formula & space group & case & functional & result & experiment \\
\hline
BaSrNb2O6 & P4/mmm & - & MACE-MPA-0 (machine-learned potential) & shear modulus (VRH average) 72.54 GPa; E_VRH 189.5 GPa; C11 310.1 GPa; C12 91.00 GPa; C13 88.90 GPa; C33 307.8 GPa & - \\
elpasolite Cs2NaYF6 & Fm-3m & - & PET-MAD-S 1.6+D3(BJ) (machine-learned potential) & shear modulus (VRH average) 22.99 GPa; E_VRH 57.98 GPa; C11 71.02 GPa; C12 25.06 GPa; C44 23.00 GPa; polycrystalline Poisson's ratio ν (Hill average) 0.261 & - \\
Hf3Si3N8 & R-3m, #166 & - & MACE-MPA-0 (machine-learned potential) & shear modulus (VRH average) 139.3 GPa; E_VRH 352.6 GPa; C11 435.6 GPa; C12 149.1 GPa; C13 144.8 GPa; C33 507.6 GPa & - \\
AlIr & Pm-3m, #221 & at the lattice parameters of NiAl & LDA & shear modulus (VRH average) 190.9 GPa; E_VRH 505.7 GPa; C11 665.1 GPa; C12 387.8 GPa; C44 236.4 GPa & - \\
SnS2O6 & Pa-3, #205 & - & MACE-MPA-0 (machine-learned potential) & shear modulus (VRH average) 25.99 GPa; E_VRH 67.97 GPa; C11 79.06 GPa; C12 48.73 GPa; C44 37.29 GPa; polycrystalline Poisson's ratio ν (Hill average) 0.307 & - \\
zincblende AlN & - & - & PET-OMAD-S (machine-learned potential) & shear modulus (VRH average) 114.3 GPa; E_VRH 286.7 GPa; C11 282.2 GPa; C12 149.8 GPa; C44 164.9 GPa & AlN (P63mc): shear modulus 126 GPa (ceramic, hot-pressed), Young's modulus 310 GPa (ceramic, 99.8% purity) \\
Al2In4As3Sb3 & Cm, #8 & - & PET-OMat-S (machine-learned potential) & shear modulus (VRH average) 22.40 GPa; E_VRH 57.70 GPa; polycrystalline Poisson's ratio ν (Hill average) 0.288; empirical-model Hv 3.383 GPa; aggregate compressional wave velocity VP 3.887 km s⁻¹; transverse acoustic velocity vT in polycrystalline form 2.122 km s⁻¹ & - \\
InP & R-3m & - & r2SCAN+D3(BJ)+SOC & shear modulus (VRH average) 34.18 GPa; E_VRH 86.94 GPa; C11 111.6 GPa; C12 40.48 GPa; C13 29.27 GPa & InP (F-43m): shear modulus 34 GPa, Young's modulus 86 GPa \\
Cu2Ag3Co & P4mm, #99 & - & EAM (force field) & shear modulus (VRH average) 32.58 GPa; E_VRH 89.55 GPa; C11 160.0 GPa; C12 80.45 GPa; C13 113.8 GPa; C33 131.8 GPa & - \\
WO3 & Pm-3m & - & PBE & shear modulus (VRH average) 127.6 GPa; E_VRH 323.9 GPa; C11 614.0 GPa; C12 43.74 GPa; C44 69.43 GPa & - \\
SnSiSe4 & I-4 & - & MACE-MPA-0 (machine-learned potential) & shear modulus (VRH average) 9.53 GPa; E_VRH 23.59 GPa; C11 27.73 GPa; C12 0.72 GPa; C13 14.24 GPa; C33 27.70 GPa & - \\
Al3B5As8 & Cm, #8 & - & PET-MAD-S 1.6 (machine-learned potential) & shear modulus (VRH average) 57.58 GPa; E_VRH 142.0 GPa; polycrystalline Poisson's ratio ν (Hill average) 0.233; empirical-model Hv 8.694 GPa; aggregate compressional wave velocity VP 6.138 km s⁻¹; transverse acoustic velocity vT in polycrystalline form 3.622 km s⁻¹ & - \\